First-principles data

| crystal | symmetry | system | method | remark | result |
|---|---|---|---|---|---|
| Cu | Fm-3m, No. 225 | (111) cleavage through a layer of interstitial F, Γ_F = 4.52 nm⁻² (1 per 4 primitive 2D cells), cell charge q = 0, cleaved between atomic planes spaced by 2.06 Å | RPBE on rescaled r2SCAN geometries | not checked against measurements | change in the relaxed work of separation per F atom (its segregation energy from the crystal to the new surface, negative if it embrittles) -2.92 eV; relative change in the relaxed work of separation (from the pure crystal's) -90.0 %; relaxed work of separation (both faces together) 0.222 J/m² |
| NiAl | Pm-3m | Hf on Al's site | DFT-PBEsol | not checked against measurements | formation energy relative to that of Hf's most stable site (extreme Ni-rich limit, where a native defect costs no energy) 0.00 eV; formation energy relative to that of Hf's most stable site (extreme Al-rich limit, where a native defect costs no energy) 0.00 eV; formation energy relative to that of Hf's most stable site (chemical potentials midway between their two extremes) 0.00 eV |
| the aqueous reaction H2O2 + GeF3(SiH3) → H2O + GeF3(OSiH3) | - | undissociated molecules at 1 mol/L in pure water, no explicit solvent | DLPNO-CCSD(T)/CBS//B3LYP-D4 plus ωB97M-V/SMD solvation | checked against only a few measurements | Gibbs energy of reaction at 25 °C -413.7 kJ/mol |
| pristine RuAl (110) facet | - | C atom (bonded to 3 H and N) of intact adsorbed MeNH2, adsorption density 1.00 nm⁻² | RPBE ΔSCF on r2SCAN+rVV10 geometries | its lab check passed, but had no case like this | core-level C 1s binding energy (from the Fermi level, calibrated to one measured line) 285.98 eV |
| fcc Ir(322) slab with a clean, flat surface | - | primitive surface unit cell | r2SCAN + Boltzmann transport | this method missed its lab check | diffuseness 1 - p of electron scattering (share of drift momentum lost, 0 if specular) 0.753; added resistivity times thickness per surface of a thick film (averaged over current directions) 4.73 μΩ cm nm; added resistivity times thickness per surface of a thick film (current along [01-1]) 3.76 μΩ cm nm; added resistivity times thickness per surface of a thick film (current along [4-3-3]) 5.70 μΩ cm nm; diffuseness 1 - p of electron scattering (share of drift momentum lost, 0 if specular) (before relaxation) 0.737; added resistivity times thickness per surface of a thick film (if it were fully diffuse) 6.28 μΩ cm nm |
| perovskite CaTiO3 with 2 Ta for Ti and 1 Ca vacancy in 8 formula units | - | lowest arrangement found, stress-free, space group P1, pseudocubic axes a ≤ b ≤ c | PBEsol on r2SCAN+rVV10 geometries | this method missed its lab check | optical permittivity along a 5.89; optical permittivity along b 5.82; optical permittivity along c 5.76 |
| 4-atom Ni cluster on α-cristobalite SiO$_{2}$(101) at 4.9 F nm⁻² | - | no reaction with the surface | HSE06+D3(BJ)//r2SCAN+rVV10 | the same calculation in r2SCAN+rVV10 missed its lab check; the program warned about an electronic state | energy of the heaped or upright form less the flat-lying form -0.50 eV |
| Si | - | Se-vacancy complex (Se$_{\mathrm{Si}}$–V$_{\mathrm{Si}}$), charge -1, spin 1/2, about Cs symmetry, nucleus: Si with 4 Si at 2.36 to 2.40 Å, 4.12 Å from the atom with the most spin, mean of 2 alike | DFT-HSE06 | sensitive to the k-mesh | net spin on the atom (in its Voronoi cell) 0.035 electrons; net s spin on the atom (in its PAW sphere) 0.004 electrons; net p spin on the atom (in its PAW sphere) 0.011 electrons; net d spin on the atom (in its PAW sphere) 0.001 electrons |
| Si$_{2}$CN$_{4}$ | Aea2, No. 41 | substitutional In impurity at the Si site | r2SCAN with HSE06 band edges | the carriers may be the host's own; a charge may not be stable; a further charge may be stable; this method missed its lab check | lowest stable charge -3 e |
| SiC | P6$_{3}$mc, No. 186 | primary C recoil, primary knock-on atom with 4 bonds to Si on one of the crystallographically distinct 4H sites, supercell of 192 atoms at 0 K, launched towards one bonding partner roughly 3° off their axis, 3° from the direction to a bonded atom and 68° from the c axis, along a line missing the silicon atom 1.9 Å ahead by 0.1 Å | r2SCAN molecular dynamics | not checked against measurements | threshold displacement energy (for any lasting damage) 41.0 eV; threshold displacement energy (for a Frenkel pair, not necessarily of the struck atom) 41.0 eV |
| *MoHO$_{2}$Cl → *MoO$_{2}$Cl + *H over Mo(110) | - | - | RPBE//rev-vdW-DF2 | the barrier may be too low, as DFT didn't follow the whole path | activation barrier from the adsorbed reactant 0.75 eV |
| Y,F-codoped polar orthorhombic HfO$_{2}$ (Pca2₁) with Y on 6.25% of cation sites and F on 3.12% of anion sites | - | σ = 0, Hf$_{30}$Y$_{2}$O$_{62}$F$_{2}$ SQS (one configuration), homogeneous P reversal through Pbcm, O anions traversing the metal planes | HSE06 on r2SCAN+rVV10 geometries | - | calculated band gap (at the transition state) 5.9 eV |